Computed values

At the DFT (LDA) level, Co₂Pd₄Sc₃Sn₃ (I4/mmm) shows a shear modulus of 53 GPa and a Young's modulus of 142 GPa. At the r2SCANh level, CuF₇Ni (P1̄) shows a formation energy of -1.58 eV per atom. At the r2SCAN+U level, InNiO₃ (R3) shows a formation energy of -1.35 eV per atom. At the DFT-r2SCAN level, N₃SnSr₂Y (C2/m) shows a net magnetic moment of 0.00 μB per atom.